gas-phase dissociation Co(CO)2(NO)(NMe3)⁻ (in loosely held pieces) → Co(CO)2(NMe3) + NO⁻ / ωB97M-V//ωB97X-D3(BJ) (remark: not checked against measurements; spin-contaminated) / 0 K dissociation energy 2.22 eV
a Ga vacancy near the interface of pseudomorphic Al0.25Ga0.75N on GaN(0001), 4.2 Å into the Al0.25Ga0.75N from interface 1, the Ga face, (0001), of GaN against Al0.25Ga0.75N, at a site bonded to 4 N / HSE06 (remark: one site in one model; a broken-symmetry spin state) / net spin magnetic moment in charge state +1 0.00 μB / nearest N–N spacing across the vacancy for q = +1 3.58 Å / largest Hirshfeld-projected spin on any one atom, an N atom, charge state +1 0.75 μB